A C atom (in a molecule with no bond to the surface; bonded to H, O and 2 C) of intact adsorbed iPrOH on α-cristobalite SiO2(101) slab with single (Q3) silanols at a coverage of 4.9 nm⁻² (adsorbed at a surface density of 0.61 × 10¹⁴ per cm²) was studied in r2SCAN ΔSCF on r2SCAN+rVV10 geometries (remark: not checked against measurements), where its core-level C 1s binding-energy shift (relative to C bonded to H, O and 2 C in gaseous iPrOH) equals 0.26 eV, its initial-state part of the C 1s shift (relative to C bonded to H, O and 2 C in gaseous iPrOH) equals 0.96 eV and its final-state (screening) part of the C 1s shift (relative to C bonded to H, O and 2 C in gaseous iPrOH) equals -0.70 eV.